Calculated properties

Q: What does OFR2 give for Ti₆PdPt (space group Pm3̄, #200)?
A: The N(E) within ~0.2 eV of EF is 1.258 states/eV per atom.

Q: What does optB86b-vdW give for ordered In₀.₄Ga₀.₂Al₀.₄Sb (space group I4̄m2, #119) (remark: doubtful: it includes the strain energy of another functional's geometry)?
A: The enthalpy of formation is -0.10 eV atom⁻¹.

Task: estimate the PBEsol+SOC result for MoNi6Al (space group P4/mmm).
Answer: N(E) within ~0.2 eV of EF 0.801 states/eV per atom

Q: What does Hartree-Fock give for SrGaAlTe₄ (space group P4/nbm, #125)?
A: The incompressibility is 21 GPa.

Task: estimate the PBEsol result for Be3Hg2ZnS6 (space group P3m1) (-2.4% biaxial strain in the (0001) plane) (remark: doubtful: the gap is so narrow that the bands may be crossed or inverted).
Answer: calculated minimum vertical band gap 0.048 eV

Task: estimate the r2SCAN result for NaK₃ZrSe₄ (space group P4̄3m, #215) (with the lattice vectors of NaAg₃ZrSe₄) (remark: without LO-TO splitting).
Answer: highest Γ-point phonon frequency 351 1/cm

Task: estimate the PBEsol+SOC result for ScPS (space group P4/nmm, #129) (remark: doubtful: it includes the strain energy of another functional's geometry).
Answer: enthalpy of formation -1.49 eV atom⁻¹

Q: What does r2SCAN give for CsBrF₆ (space group R3̄m, #166) ((112̄0) plane strained biaxially by +2.25%, remaining dimensions unchanged)?
A: The minimum optical phonon frequency ω_min at the Γ point (imaginary modes negative) is 30.03 1/cm.